Ni3 Ru1 Si4 Ti4 in Pm, neutral vacancy on the silicon sublattice (site 4 of 4), 24-atom cell, from the pure elements
functional: GGA-PBEsol
formation energy E_f: 3.87 eV

S4 Se4 V1 W3 in Cm, neutral vacancy on the tungsten sublattice (site 1 of 3), 24-atom cell, from the pure elements
functional: MACE-MPA-0 (machine-learned potential)
remark: doubtful: it includes the strain energy of another functional's geometry
formation energy E_f: 3.72 eV